According to rVV10, Hf2NbSe6 (R-3) (remark: without LO-TO splitting) has a highest zone-center phonon of 229 cm-1.

At the DFT-PBEsol level, Hf5Pd (No. 123) (remark: without LO-TO splitting) shows a highest zone-center phonon of 145 cm-1.

At the DFT-PBEsol level, CuHg2InTe4 (No. 8) (under biaxial strain of +3.6% in the (010) plane) (remark: without LO-TO splitting) shows a highest zone-center phonon of 157 cm-1.

At the PET-OMAD-S (machine-learned potential) level, LaBiO2Cl2 (No. 99) (remark: without LO-TO splitting) shows a highest zone-center phonon of 460 cm-1.

At the DFT-PBEsol level, CdHgTeSe (No. 8) (keeping the MgHgTeSe lattice) (remark: without LO-TO splitting) shows a highest zone-center phonon of 186 cm-1.

According to DFT-PBEsol, Sc2OSeF2 (No. 166) (remark: without LO-TO splitting) has a highest zone-center phonon of 601 cm-1.

At the DFT-PBEsol level, Ca3Cd2As4 (No. 12) (keeping the Ca3Cd2P4 lattice) (remark: without LO-TO splitting) shows a highest zone-center phonon of 236 cm-1.

At the DFT-PBEsol level, B2 NiAl (Pm-3m) (remark: without LO-TO splitting) shows a highest zone-center phonon of 303 cm-1.

According to MACE-MPA-0 (machine-learned potential), Hf2NbV5S12 (No. 1) (under biaxial strain of +1.2% in the (001) plane) (remark: without LO-TO splitting) has a highest zone-center phonon of 386 cm-1.

At the DFT (r2SCAN) level, CsNa2BiBr6 (No. 146) (remark: without LO-TO splitting) shows a highest zone-center phonon of 168 cm-1.

At the DFT-PBEsol level, In4S4TeSe (No. 44) (remark: without LO-TO splitting) shows a highest zone-center phonon of 337 cm-1.

At the hybrid DFT (HSE06) level, HfNbO4 (No. 109) (remark: doubtful: the run may have ended in a false, metastable or unconverged electronic or spin state; without LO-TO splitting) shows a highest zone-center phonon of 769 cm-1.